Q: What does HSE06 on r2SCAN geometries give for an H atom (neighbours In at 1.80 Å (which has 5 O), In at 2.03 Å (5 O); nearest O at 2.66 and 2.69 Å) at an O vacancy holding one H (charge -1; as H on metal; the missing O was bonded to 2 In and 2 Ga; nearest metals In at 1.9 Å, Ga at 2.1 Å, In at 2.2 Å, Ga at 2.3 Å and Ga at 3.4 Å) in amorphous indium gallium oxide with an atomic In:Ga ratio of 2:1 (remark: such values missed their lab check, which had only other elements; a learned potential made the glass; it may ionize in a larger cell; metals trap two of the electrons, and in HSE06 such forms are almost never as stable as charge +1; includes a lasting rearrangement of the glass)?
A: The ²H QCC (C_Q) is 0.076 MHz and the quadrupolar asymmetry parameter ηQ is 0.07.

Q: What does r2SCAN give for an H atom (of a hydroxyl; nearest O at 0.975 and 2.99 Å; its O has Zn at 2.01 Å (which has 4 O), Zn at 2.11 Å (4 O), In at 2.21 Å (6 O)) at interstitial H (charge -1; as a hydroxyl; nearest metals In at 2.4 Å, Zn at 2.5 Å, Zn at 2.5 Å, In at 2.6 Å and Zn at 3.4 Å) in amorphous In-Zn oxide (In:Zn = 1:2) (remark: such values missed their lab check, which had only other elements; a learned potential made the glass; it may ionize in a larger cell; metals trap two of the electrons, and in HSE06 such forms are almost never as stable as charge +1)?
A: The ²H QCC (C_Q) is 0.275 MHz and the quadrupolar asymmetry parameter ηQ is 0.02.

Task: estimate the r2SCAN result for an H atom (of a hydroxyl; nearest O at 1.015 and 1.61 Å; its O has Ga at 1.88 Å (which has 4 O), Ga at 1.88 Å (4 O)) at interstitial H (charge +1; as a hydroxyl; nearest metals Ga at 2.4 Å, Ga at 2.6 Å, Zn at 2.6 Å, Ga at 2.6 Å and Zn at 3.2 Å) in amorphous Ga-Zn oxide (Ga:Zn = 2:1) (remark: such values missed their lab check, which had only other elements; a learned potential made the glass).
Answer: ²H QCC (C_Q) 0.162 MHz and quadrupolar asymmetry parameter ηQ 0.12

Task: estimate the r2SCAN result for an H atom (of a hydroxyl; nearest O at 0.987 and 1.68 Å; its O has Ga at 1.84 Å (which has 4 O), In at 2.10 Å (6 O)) at interstitial H (charge -1; as a hydroxyl; nearest metals Ga at 2.2 Å, In at 2.6 Å, Ga at 2.8 Å, Ga at 2.8 Å and Ga at 3.1 Å) in amorphous indium gallium oxide with an atomic In:Ga ratio of 1:5 (remark: such values missed their lab check, which had only other elements; a learned potential made the glass; metals trap two of the electrons, and in HSE06 such forms are almost never as stable as charge +1; includes a lasting rearrangement of the glass).
Answer: ²H QCC (C_Q) 0.220 MHz and quadrupolar asymmetry parameter ηQ 0.10

Q: What does r2SCAN give for an H atom (neighbours Ga at 1.61 Å (which has 3 O), Zn at 1.76 Å (3 O); nearest O at 2.78 and 2.82 Å) at an O vacancy holding one H (charge +1; as H on metal; the missing O was bonded to 1 Ga and 3 Zn; nearest metals Ga at 1.8 Å, Zn at 2.1 Å, Zn at 2.6 Å, Zn at 2.8 Å and Ga at 3.2 Å) in amorphous Ga-Zn oxide (Ga:Zn = 1:5) (remark: such values missed their lab check, which had only other elements; a learned potential made the glass)?
A: The ²H QCC (C_Q) is 0.075 MHz and the quadrupolar asymmetry parameter ηQ is 0.26.

Q: What does LAK on r2SCAN geometries give for an H atom (neighbours Ga at 1.77 Å (which has 4 O), In at 2.14 Å (5 O), In at 2.30 Å (6 O); nearest O at 2.39 and 2.44 Å) at interstitial H (charge -1; as H on metal; nearest metals Ga at 1.8 Å, In at 2.1 Å, In at 2.3 Å, In at 3.0 Å and Ga at 3.3 Å) in amorphous indium gallium oxide with an atomic In:Ga ratio of 1:1 (remark: such values missed their lab check, which had only other elements; a learned potential made the glass; usually not the lowest form at this charge)?
A: The ²H QCC (C_Q) is 0.033 MHz and the quadrupolar asymmetry parameter ηQ is 0.83.

Task: estimate the HSE06 on r2SCAN geometries result for an H atom (neighbours Ga at 1.62 Å (which has 3 O), Ga at 1.79 Å (4 O); nearest O at 2.54 and 2.55 Å) at an O vacancy holding one H (charge -1; as H on metal; the missing O was bonded to 3 Ga; nearest metals Ga at 1.8 Å, Ga at 1.8 Å, Ga at 2.5 Å, Ga at 3.4 Å and Ga at 3.7 Å) in amorphous gallium zinc oxide with an atomic Ga:Zn ratio of 5:1 (remark: such values missed their lab check, which had only other elements; a learned potential made the glass; metals trap two of the electrons).
Answer: ²H QCC (C_Q) 0.086 MHz and quadrupolar asymmetry parameter ηQ 0.15

Q: What does r2SCAN give for an H atom (neighbours Zn at 1.64 Å (which has 3 O), Ga at 1.72 Å (4 O); nearest O at 2.50 and 2.55 Å) at an O vacancy holding one H (charge +1; as H on metal; the missing O was bonded to 1 In, 1 Ga and 1 Zn; nearest metals Ga at 1.8 Å, Zn at 1.9 Å, In at 2.3 Å, Ga at 3.2 Å and Ga at 3.5 Å) in amorphous In-Ga-Zn oxide (In:Ga:Zn = 3:2:1) (remark: such values missed their lab check, which had only other elements; a learned potential made the glass)?
A: The ²H QCC (C_Q) is 0.084 MHz and the quadrupolar asymmetry parameter ηQ is 0.11.

Task: estimate the r2SCAN result for an H atom (of a hydroxyl; nearest O at 0.973 and 2.21 Å; its O has Zn at 2.10 Å (which has 4 O), In at 2.25 Å (5 O), In at 2.28 Å (6 O)) at interstitial H (charge -1; as a hydroxyl; nearest metals Zn at 2.3 Å, In at 2.6 Å, In at 2.6 Å, Zn at 2.9 Å and In at 3.0 Å) in non-crystalline In–Ga–Zn oxide with [In]:[Ga]:[Zn] = 4:1:1 (remark: such values missed their lab check, which had only other elements; a learned potential made the glass; it may ionize in a larger cell; metals trap two of the electrons, and in HSE06 such forms are almost never as stable as charge +1).
Answer: ²H QCC (C_Q) 0.284 MHz and quadrupolar asymmetry parameter ηQ 0.03

Q: What does LAK on r2SCAN geometries give for an H atom (of a hydroxyl; nearest O at 0.971 and 2.05 Å; its O has Zn at 2.07 Å (which has 4 O), Zn at 2.07 Å (4 O), In at 2.45 Å (4 O)) at interstitial H (charge -1; as a hydroxyl; nearest metals Zn at 2.4 Å, Zn at 2.4 Å, Ga at 2.8 Å, In at 2.9 Å and Ga at 3.0 Å) in non-crystalline In–Ga–Zn oxide with [In]:[Ga]:[Zn] = 2:1:1 (remark: such values missed their lab check, which had only other elements; a learned potential made the glass; it may ionize in a larger cell; metals trap two of the electrons, and in HSE06 such forms are almost never as stable as charge +1)?
A: The ²H QCC (C_Q) is 0.279 MHz and the quadrupolar asymmetry parameter ηQ is 0.04.

Q: What does LAK on r2SCAN geometries give for an H atom (neighbours Zn at 1.65 Å (which has 3 O), Zn at 1.66 Å (3 O); nearest O at 2.86 and 2.92 Å) at an O vacancy holding one H (charge +1; as H on metal; the missing O was bonded to 1 Ga and 3 Zn; nearest metals Zn at 1.8 Å, Zn at 1.9 Å, Zn at 2.8 Å, Ga at 3.0 Å and Zn at 3.2 Å) in amorphous Ga-Zn oxide (Ga:Zn = 1:2) (remark: such values missed their lab check, which had only other elements; a learned potential made the glass; includes a lasting rearrangement of the glass; the sign means little, as η is near 1)?
A: The ²H QCC (C_Q) is -0.048 MHz and the quadrupolar asymmetry parameter ηQ is 0.91.

Q: What does LAK on r2SCAN geometries give for an H atom (neighbours Zn at 1.68 Å (which has 3 O), In at 1.91 Å (5 O); nearest O at 2.59 and 2.82 Å) at an O vacancy holding one H (charge -1; as H on metal; the missing O was bonded to 2 In and 2 Zn; nearest metals Zn at 1.9 Å, In at 2.1 Å, Zn at 2.7 Å, In at 3.0 Å and Ga at 3.2 Å) in amorphous In-Ga-Zn oxide (In:Ga:Zn = 1:1:2) (remark: such values missed their lab check, which had only other elements; a learned potential made the glass; metals trap two of the electrons, and in HSE06 such forms are almost never as stable as charge +1)?
A: The ²H QCC (C_Q) is 0.059 MHz and the quadrupolar asymmetry parameter ηQ is 0.41.

Task: estimate the r2SCAN result for an H atom (of a hydroxyl; nearest O at 0.978 and 2.13 Å; its O has In at 2.23 Å (which has 4 O), In at 2.28 Å (6 O), In at 2.40 Å (6 O)) at an O vacancy holding two H (charge +2; as one H on metal and a hydroxyl; the missing O was bonded to 2 In and 1 Ga; nearest metals Ga at 1.8 Å, In at 2.1 Å, In at 2.5 Å, Ga at 2.9 Å and Zn at 3.1 Å) in amorphous In-Ga-Zn oxide (In:Ga:Zn = 2:3:1) (remark: such values missed their lab check, which had only other elements; a learned potential made the glass).
Answer: ²H QCC (C_Q) 0.260 MHz and quadrupolar asymmetry parameter ηQ 0.04

Task: estimate the r2SCAN result for an H atom (neighbours Ga at 1.71 Å (which has 3 O), In at 1.87 Å (5 O); nearest O at 2.66 and 2.68 Å) at an O vacancy holding one H (charge +1; as H on metal; the missing O was bonded to 1 In, 1 Ga and 1 Zn; nearest metals Ga at 1.9 Å, In at 2.1 Å, Zn at 2.2 Å, Ga at 3.5 Å and Zn at 3.6 Å) in amorphous In-Ga-Zn oxide (In:Ga:Zn = 1:4:1) (remark: such values missed their lab check, which had only other elements; a learned potential made the glass).
Answer: ²H QCC (C_Q) 0.075 MHz and quadrupolar asymmetry parameter ηQ 0.15

Task: estimate the LAK on r2SCAN geometries result for an H atom (neighbours Ga at 1.60 Å (which has 3 O), Zn at 1.99 Å (4 O); nearest O at 2.63 and 2.73 Å) at an O vacancy holding one H (charge +1; as H on metal; the missing O was bonded to 2 Ga and 1 Zn; nearest metals Ga at 1.7 Å, Zn at 2.2 Å, Ga at 2.9 Å, Ga at 3.0 Å and Zn at 3.3 Å) in amorphous In-Ga-Zn oxide (In:Ga:Zn = 1:2:1) (remark: such values missed their lab check, which had only other elements; a learned potential made the glass; includes a lasting rearrangement of the glass).
Answer: ²H QCC (C_Q) 0.078 MHz and quadrupolar asymmetry parameter ηQ 0.09

Q: What does LAK on r2SCAN geometries give for an H atom (of a hydroxyl; nearest O at 0.994 and 1.62 Å; its O has Zn at 1.92 Å (which has 4 O), Zn at 1.93 Å (3 O)) at interstitial H (charge -1; as a hydroxyl; nearest metals Zn at 2.5 Å, Zn at 2.5 Å, Zn at 2.5 Å, Zn at 2.6 Å and Zn at 3.1 Å) in amorphous indium zinc oxide with an atomic In:Zn ratio of 1:5 (remark: such values missed their lab check, which had only other elements; a learned potential made the glass; it may ionize in a larger cell; metals trap two of the electrons, and in HSE06 such forms are almost never as stable as charge +1)?
A: The ²H QCC (C_Q) is 0.200 MHz and the quadrupolar asymmetry parameter ηQ is 0.10.